Q: What does r2SCAN give for Y3Pt2Ge5 (Cmcm)?
A: The cell volume per atom is 20.3 A^3/atom.

Task: estimate the r2SCAN+rVV10 result for AgHgAsSe3 (Cc).
Answer: formation energy per atom -0.18 eV per atom

Q: What does r2SCAN give for AlB4O6N (P63mc)?
A: The formation energy per atom is -2.57 eV per atom.

Task: estimate the r2SCAN result for Fe2Ga5Ge (Pnnm).
Answer: maximum local magnetic moment 0.62 μ_B, spontaneous magnetization 0.09 T, absolute spin polarisation at the Fermi level 100 % and FM stabilisation energy against the most favourable competing order 11 meV per magnetic atom

Task: estimate the PBEsol result for AgCoS2 (R-3m).
Answer: cell volume per atom 16.5 A^3/atom

Task: estimate the r2SCAN result for CdSeO3 (cadmium selenite) (R3c).
Answer: calculated smallest direct gap 2.67 eV

Q: What does r2SCAN+rVV10 give for Sr3Rh4Pd2Zn6 (I4/mmm)?
A: The G is 24.6 GPa and the Young's modulus (Y) is 67.6 GPa.

Task: estimate the r2SCAN result for Zr4CoNi (I422).
Answer: maximum local magnetic moment 0.72 μ_B, spontaneous magnetization 0.00 T, absolute spin polarisation at the Fermi level 0.0 % and FM stabilisation energy against the most favourable competing order -9 meV per magnetic atom

Task: estimate the r2SCAN+U result for CoRh2O4 (cobalt rhodite) (Fd-3m).
Answer: cell volume per atom 11.1 A^3/atom

Q: What does r2SCAN+rVV10 give for Na2PdCl4 (sodium tetrachloropalladate(II)) (P4/mmm)?
A: The formation energy per atom is -1.50 eV per atom.

Q: What does r2SCAN give for Cs5(O2)2(OH)3·H2O (P1)?
A: The calculated energy gap is 0.49 eV.

Task: estimate the r2SCAN result for Na2PdF4 (P21/c).
Answer: formation energy per atom -2.34 eV per atom